Simulation summary

1. Co2AlBi [P21], (001) surface, 10.0 Å film: PBEsol (remark: doubtful: it includes the strain energy of another functional's geometry) specific surface energy 1.12 J m⁻²
2. 6H-SiC [P63mc], neutral O interstitial, 48-atom cell: r2SCAN calculated maximum gap around the Fermi energy 1.883 eV, calculated HOMO-LUMO energy gap ΔE_HL 1.883 eV; vs measured: undoped SiC (6H, P63mc): band gap = 3.03 eV (300 K)
3. ordered Ga0.5Al0.5Sb [Cm, no. 8]: PET-OMat-S (machine-learned potential) min. optical phonon freq. at Γ (imag. as negative) 46.77 cm^-1
4. InGaSeTe [P3m1], neutral Se-on-Te antisite (next to 3 Ga), 32-atom cell, from the pure elements: PBE+D4 (remark: doubtful: it includes the strain energy of another functional's geometry) ΔE_f -0.41 eV
5. IrNi2Cu [Pmmm]: PET-OMat-S (machine-learned potential) (remark: without LO-TO splitting) highest phonon wavenumber at q = 0 (without LO–TO splitting) 247 cm^-1
6. Ta3MoSe5S3, nanosheet: PBE (remark: doubtful: it includes the strain energy of another functional's geometry) heat of formation -0.85 eV per atom
7. Al10As2Sb3P5 [Pm, no. 6]: PBE (remark: doubtful: it includes the strain energy of another functional's geometry) heat of formation -0.43 eV per atom
8. TaWMo [I4mm, no. 107], Nb at the W position (Nb(W)), dopant: Nb, 20%: r2SCAN+SOC electronic DOS in a window of about ±0.4 eV centered on the Fermi energy 0.482 states/eV per atom
9. GaAlNP [P3m1], (11-20) surface, 5.3 Å film: RPBE CBM depth below vacuum 4.09 eV
10. ordered In0.75Ga0.25N (11-20) [R3m, no. 160], film 8.6 angstroms in thickness: r2SCAN calculated direct band gap 0.707 eV
11. TiMoN2 (10-10) [P-3m1, no. 164], film 7.4 angstroms in thickness: PBE (remark: doubtful: it includes the strain energy of another functional's geometry) specific surface energy 2.13 J m⁻²
12. Ge2Si (001) [C2/c, no. 15], 12.9 Å film with H-terminated surfaces: PET-MAD-S 1.6 (machine-learned potential) surface energy referenced to the bulk and molecular H2 0.307 J m⁻²
13. ordered Ta0.5Nb0.5N (100) [Imm2, no. 44], film 10.1 angstroms in thickness: PBE work function φ 4.73 eV
14. NiCu2 (001) [I4/mmm, no. 139], film 10.6 angstroms in thickness: PBE (remark: doubtful) electronic DOS in a window of about ±0.2 eV centered on the Fermi energy 0.683 states/eV per atom
15. Ti3Co3Si2Ge [P-6, no. 174]: PET-OMat-S (machine-learned potential) bulk modulus B 173 GPa
16. TaNSe [P4/nmm, no. 129]: r2SCAN bulk modulus B 189 GPa
17. gallium(III) telluride (010) [Cc, no. 9], film 12.9 angstroms in thickness: PBEsol+D3 IP 4.96 eV
18. CoAl2 (001) [P2/m, no. 10], film 12.7 angstroms in thickness: MACE-MPA-0 (machine-learned potential) specific surface energy 1.64 J m⁻²
19. Ti3MnO8 [P63mc, no. 186], Ta at the Ti position (Ta(Ti)), substitution level 1/6: PBE a-axis lattice constant 5.992 Å, c-axis lattice parameter 9.069 Å, average distance from the impurity site to the 6 nearest atoms 2.006 Å, change in average atomic volume 4.377 %
20. hafnium silicon selenide (100) [P4/nmm, no. 129], film 3.6 angstroms in thickness: HSE06 IP 5.09 eV
21. BiSbSn2O7 [Imma]: BLYP (remark: doubtful: it includes the strain energy of another functional's geometry) ΔE_mix vs. Fd-3m Bi2Sn2O7 and Fd-3m Sb2Sn2O7 -0.922 meV per atom
22. ZrSnS4 [P2/m, no. 10]: PBE+D3(BJ) min. optical phonon freq. at Γ (imag. as negative) 40.23 cm^-1
23. L12 scandium trialuminide (111) [Pm-3m, no. 221], film 9.4 angstroms in thickness: r2SCAN work function φ 4.36 eV
24. Cu4Bi3SbS8 [Pm, no. 6]: HSEsol calculated band gap 1.21 eV
25. NbW3Te8 [Pm, no. 6], Sn at the Nb position (Sn(Nb)), substitution level 1/4: r2SCAN+rVV10 electronic DOS in a window of about ±0.4 eV centered on the Fermi energy 0.332 states/eV per atom
26. chalcopyrite cadmium germanium arsenide (110), film 8.4 angstroms in thickness: PBEsol average nearest-neighbor distance 2.463 Å, film thickness measured between the outermost atomic centers 7.289 Å, closest atom–atom distance 2.347 Å
27. GeSb2SeTe3 [R3m, no. 160]: r2SCAN (remark: doubtful: it includes the strain energy of another functional's geometry) heat of formation -0.13 eV per atom
28. Ir4ZnAlB4 (110) [C2/m, no. 12], film 8.5 angstroms in thickness: PBEsol average nearest-neighbor distance 2.158 Å, film thickness measured between the outermost atomic centers 7.709 Å, closest atom–atom distance 1.950 Å
29. Fe2AlGaF10 [C2/m, no. 12]: PBE heat of formation -2.55 eV per atom
30. HfTiN2Cl2 [P21/m, no. 11]: PBE+D3(BJ) mean spacing of neighbouring layers 7.928 Å
31. NiCo2Ge2 [P3m1]: LDA bulk modulus B 206 GPa
32. CsMgBr3 [R-3m]: PBEsol heat of formation -1.80 eV per atom